First-principles data

surface reaction MoF₄_ads → MoF₃_ads + F_ads on single-crystal Mo(110) / optB88-vdW//rev-vdW-DF2 (remark: this method puts whole depositions too far uphill) / ΔE_r (each adsorbed species calculated separately) -0.10 eV
dissociation of adsorbed CCHCHCHCHC into 2 adsorbed CHCHC on Ru(10-15) / optB88-vdW//rev-vdW-DF2 (remark: not checked against measurements) / ΔE_r (each adsorbed species calculated separately) -0.11 eV